Simulation summary

Q: What does r2SCAN give for monoclinic BeSi(PO4)2 (space group C2)?
A: The formation energy is -2.6 eV per atom.

Task: estimate the r²SCAN+U result for rhombohedral Cs2Ba2V3F12 (space group R-3m).
Answer: formation energy -3.3 eV per atom

Task: estimate the r²SCAN+rVV10 result for triclinic Sr4Ni11O25 (space group P-1).
Answer: highest magnetic moment on any atom 1.42 μB and energy of the lowest non-ferromagnetic order relative to the ferromagnetic state -1 meV per magnetic atom

Q: What does r²SCAN+D4 give for Si4H9Cl5 (space group P1)?
A: The ρ_calc is 1.44 g/cc and the E_compound − E_competing phases is 95 meV per atom.